First-principles data

Ga$_{2}$Au$_{5}$Ca$_{2}$ in #123 was studied in DFT (r2SCAN), where its Im ε$_{inter}$ at ħω = 3 eV equals 6.6 and its Im ε$_{inter}$ at ħω = 5 eV equals 4.5.

Within hybrid DFT (HSE06), Rb2CoF5 in Pmmm is found to have a maximum absolute site-projected moment within Co spheres of 3.18 μ_B and a maximum absolute site-projected moment within F spheres of 0.12 μ_B.

UBN in #63 was studied in DFT (r2SCAN), where its density of states at the Fermi level with spin-orbit coupling equals 0.35 per eV per atom.

Within DFT (r2SCAN), Cu$_{14}$NiMg in #38 is found to have a PDOS(E$_{F}$) of nickel 3d orbitals per eV per atom of Ni of 0.51 and a PDOS(E$_{F}$) of copper 3d orbitals per eV per atom of Cu of 0.090.

Within DFT (r2SCAN), Sb-121 Moessbauer spectrometry of rhodium diantimonide in #58 is found to have a Sb isomer shift relative to InSb of -0.35 mm/s, an eQV_zz(Sb) of 8.34 mm/s, a V$_{zz}$ at the Sb nucleus of -19.0 ×10²¹ V/m² and an asymmetry parameter η of the Sb EFG tensor of 0.52.

Within r2SCAN+U, FeSrF$_{5}$ in #14 is found to have an average atomic basin volume of strontium from Bader analysis of 16.4 Å3, an average atomic basin volume of iron from Bader analysis of 7.3 Å3 and an average atomic basin volume of fluorine from Bader analysis of 14.0 Å3.

AlCuTi$_{4}$C$_{2}$ in #187 was studied in DFT (r2SCAN), where its volume per atom equals 13.4 A^3/atom.

EuCe$_{2}$K$_{3}$O$_{6}$ in #12 was studied in hybrid DFT (HSE06), where its maximum absolute site-projected moment within Eu spheres equals 6.07 μ_B and its maximum absolute site-projected moment within Ce spheres equals 0.87 μ_B.

Within r2SCAN+U, CoBiRbF$_{6}$ in #143 is found to have a formation energy from the elements of -2.59 eV/atom.

ErAu2In in Fm-3m was studied in DFT (r2SCAN), where its real permittivity ε′ at 633 nm equals -20 and its ε″(633 nm) equals 11.

Ti2CrB6 in P6/mmm was studied in DFT (r2SCAN), where its spontaneous magnetization equals 0.32 T and its spin polarization of the density of states at the Fermi level equals 33 %.

Within r2SCAN+rVV10, AuYSrTe$_{3}$ in #62 is found to have a hole effective mass along b of 0.20 m₀, a hole effective mass along c of 1.1 m₀ and an a-axis hole effective mass of 1.6 m₀.

Fe$_{4}$LaSr$_{3}$O$_{12}$ in #229 was studied in r2SCAN+U, where its computed bandgap equals 0.00 eV.

NbP$_{4}$S$_{10}$Cl$_{5}$ in #2 was studied in r2SCAN+rVV10, where its formation energy from the elements equals -0.63 eV/atom.

Within DFT (r2SCAN), Hf2VNi2Pd2As4 in Pm is found to have an absolute local spin moment on V including SOC of 1.69 μ_B.

Within r2SCAN+rVV10, BiInSr$_{2}$N in #123 is found to have a R at λ = 450 nm of 50 %, a R at λ = 550 nm of 52 %, a R at λ = 633 nm of 53 % and a R at λ = 650 nm of 53 %.